{"formula": "gas-phase reaction Hf2F8 → 2 HfF4", "xc": "rev-vdW-DF2//PBE0-D3(BJ)", "remark": "not checked against measurements", "dissociation enthalpy ΔH_diss at 298 K [kJ mol⁻¹]": 74.5}
{"formula": "gas-phase reaction [GaMe2I]2 → 2 GaMe2I", "xc": "CCSD(T)//PBE0-D3(BJ)", "ΔH_diss(298 K) [kJ mol⁻¹]": 95.8}
{"formula": "gas-phase reaction [BMe2Br]2 → 2 BMe2Br", "xc": "ωB97M-V//PBE0-D3(BJ)", "remark": "not checked against measurements; the dimer is a loose pair", "ΔH_diss(298 K) [kJ mol⁻¹]": 15.0, "reaction Gibbs free energy at 298 K and 1 bar [kJ mol⁻¹]": -30, "reaction Gibbs free energy at 500 K and 1 bar [kJ mol⁻¹]": -66, "reaction Gibbs free energy at 700 K and 1 bar [kJ mol⁻¹]": -102}
{"formula": "gas-phase reaction [BH2(NMe2)]2 → 2 BH2(NMe2)", "xc": "CCSD(T)//PBE0-D3(BJ)", "remark": "not checked against measurements", "ΔH_diss(298 K) [kJ mol⁻¹]": 83.5}
{"formula": "gas-phase reaction [ZnCl(SMe)]2 → 2 ZnCl(SMe)", "xc": "CCSD(T)//PBE0-D3(BJ)", "remark": "not checked against measurements", "ΔH_diss(298 K) [kJ mol⁻¹]": 133.1}
{"formula": "gas-phase reaction [ZnHBr]2 → 2 ZnHBr", "xc": "ωB97M-V//PBE0-D3(BJ)", "remark": "not checked against measurements", "ΔH_diss(298 K) [kJ mol⁻¹]": 68.2, "reaction Gibbs free energy at 298 K and 1 bar [kJ mol⁻¹]": 29, "reaction Gibbs free energy at 500 K and 1 bar [kJ mol⁻¹]": 0.0, "reaction Gibbs free energy at 700 K and 1 bar [kJ mol⁻¹]": -27}
{"formula": "the gas-phase reaction [InH2Br]2 → 2 InH2Br", "xc": "CCSD(T)//PBE0-D3(BJ)", "remark": "not checked against measurements", "ΔH_diss(298 K) [kJ mol⁻¹]": 122.4}
{"formula": "the gas-phase reaction [GeI2]2 → 2 GeI2", "xc": "CCSD(T)//PBE0-D3(BJ)", "remark": "not checked against measurements", "ΔH_diss(298 K) [kJ mol⁻¹]": 89.4}
{"formula": "gas-phase reaction [Mo(OMe)5]2 → 2 Mo(OMe)5", "xc": "PBE0-D3(BJ)", "remark": "not checked against measurements; a ground state's spin is unsure", "ΔH_diss(298 K) [kJ mol⁻¹]": 111.2, "entropy change of the reaction at 298 K and 1 bar [J/(mol K)]": 256}
{"formula": "gas-phase reaction [CdCl2]2 → 2 CdCl2", "xc": "ωB97M-V//PBE0-D3(BJ)", "remark": "not checked against measurements", "ΔH_diss(298 K) [kJ mol⁻¹]": 92.9, "reaction Gibbs free energy at 298 K and 1 bar [kJ mol⁻¹]": 54, "reaction Gibbs free energy at 500 K and 1 bar [kJ mol⁻¹]": 26, "reaction Gibbs free energy at 700 K and 1 bar [kJ mol⁻¹]": -2}
{"formula": "the gas-phase reaction [Ag(OH)]2 → 2 Ag(OH)", "xc": "ωB97M(2)//PBE0-D3(BJ)", "remark": "not checked against measurements", "ΔH_diss(298 K) [kJ mol⁻¹]": 179.3}
{"formula": "the gas-phase reaction [Sb(OEt)3]2 → 2 Sb(OEt)3", "xc": "r2SCAN-D4//PBE0-D3(BJ)", "remark": "not checked against measurements", "ΔH_diss(298 K) [kJ mol⁻¹]": 60.7}
{"formula": "gas-phase reaction [YMe3]2 → 2 YMe3", "xc": "r2SCAN-D4//PBE0-D3(BJ)", "remark": "not checked against measurements", "ΔH_diss(298 K) [kJ mol⁻¹]": 226.3}
{"formula": "gas-phase reaction [MoF5]2 → 2 MoF5", "xc": "PBE0-D3(BJ)", "remark": "not checked against measurements; a ground state's spin is unsure", "ΔH_diss(298 K) [kJ mol⁻¹]": 100.1, "entropy change of the reaction at 298 K and 1 bar [J/(mol K)]": 208}
{"formula": "the gas-phase reaction [GaMe2(NEt2)]2 → 2 GaMe2(NEt2)", "xc": "ωB97M-V//PBE0-D3(BJ)", "remark": "not checked against measurements", "ΔH_diss(298 K) [kJ mol⁻¹]": 192.4, "reaction Gibbs free energy at 298 K and 1 bar [kJ mol⁻¹]": 117, "reaction Gibbs free energy at 500 K and 1 bar [kJ mol⁻¹]": 72, "reaction Gibbs free energy at 700 K and 1 bar [kJ mol⁻¹]": 31}
{"formula": "gas-phase reaction [Ti(SMe)4]2 → 2 Ti(SMe)4", "xc": "ωB97M(2)//PBE0-D3(BJ)", "remark": "not checked against measurements", "ΔH_diss(298 K) [kJ mol⁻¹]": 153.5}
{"formula": "gas-phase reaction [In(CF3)3]2 → 2 In(CF3)3", "xc": "r2SCAN-D4//PBE0-D3(BJ)", "remark": "the dimer is a loose pair", "ΔH_diss(298 K) [kJ mol⁻¹]": 82.3}
{"formula": "the gas-phase reaction [FeBr2]2 → 2 FeBr2", "xc": "ωB97M-V//PBE0-D3(BJ)", "remark": "spin-contaminated; a ground state's spin is unsure", "ΔH_diss(298 K) [kJ mol⁻¹]": 144.6, "reaction Gibbs free energy at 298 K and 1 bar [kJ mol⁻¹]": 94, "reaction Gibbs free energy at 500 K and 1 bar [kJ mol⁻¹]": 58, "reaction Gibbs free energy at 700 K and 1 bar [kJ mol⁻¹]": 22}
{"formula": "gas-phase reaction [AlF3]2 → 2 AlF3", "xc": "ωB97M(2)//PBE0-D3(BJ)", "ΔH_diss(298 K) [kJ mol⁻¹]": 199.1}
{"formula": "the gas-phase reaction [NbH5]2 → 2 NbH5", "xc": "ωB97M(2)//PBE0-D3(BJ)", "remark": "not checked against measurements", "ΔH_diss(298 K) [kJ mol⁻¹]": 300.1}
{"formula": "gas-phase reaction [La(SiH3)3]2 → 2 La(SiH3)3", "xc": "ωB97M-V//PBE0-D3(BJ)", "remark": "not checked against measurements; a species has a lower, rearranged form", "ΔH_diss(298 K) [kJ mol⁻¹]": 346.1, "reaction Gibbs free energy at 298 K and 1 bar [kJ mol⁻¹]": 252, "reaction Gibbs free energy at 500 K and 1 bar [kJ mol⁻¹]": 192, "reaction Gibbs free energy at 700 K and 1 bar [kJ mol⁻¹]": 135}
{"formula": "gas-phase reaction [GaCl2(OAc)]2 → 2 GaCl2(OAc)", "xc": "ωB97M-V//PBE0-D3(BJ)", "remark": "not checked against measurements", "ΔH_diss(298 K) [kJ mol⁻¹]": 110.5, "reaction Gibbs free energy at 298 K and 1 bar [kJ mol⁻¹]": 45, "reaction Gibbs free energy at 500 K and 1 bar [kJ mol⁻¹]": -1, "reaction Gibbs free energy at 700 K and 1 bar [kJ mol⁻¹]": -47}
{"formula": "gas-phase reaction [Cu(OEt)]2 → 2 Cu(OEt)", "xc": "PBE0-D3(BJ)", "remark": "not checked against measurements", "ΔH_diss(298 K) [kJ mol⁻¹]": 218.3, "entropy change of the reaction at 298 K and 1 bar [J/(mol K)]": 191}
{"formula": "the gas-phase reaction [Mg(acac)2]2 → 2 Mg(acac)2", "case": "acac: acetylacetonato", "xc": "r2SCAN-D4//PBE0-D3(BJ)", "remark": "not checked against measurements", "ΔH_diss(298 K) [kJ mol⁻¹]": 127.2}